Computed values

| compound | symmetry | system | theory | net magnetic moment μ [μB per atom] |
|---|---|---|---|---|
| PdNi(10-10) surface | P-3m1, #164 | 9.2 Å slab | DFT-LDA | 0.49 |